First-principles data

At the r2SCAN+rVV10 level, the reaction P-O + CH3OH → P-OCH3 + H-O of one molecule with one P-O bond in PSG with a 1:8 P:Si atomic ratio (modeled as Si32P4O74) (at one 1.58 Å bond picked as typical, with the attacked P bonded to 4 O, and the leaving O to 2 P at an angle of 132° to the bond, at the transition state) (remark: the glass is a bond-switching model; other bonds change too; the highest of 2 saddles; the H passes by way of another atom) shows an internuclear distance r between the attacked phosphorus and the leaving oxygen of 2.44 Å, an internuclear distance r between the attacked phosphorus and the oxygen of the attacking molecule of 1.54 Å, a distance d(O–H) between the molecule's O and the H being transferred of 2.71 Å and an O(leaving)–H(transferred) distance of 1.70 Å.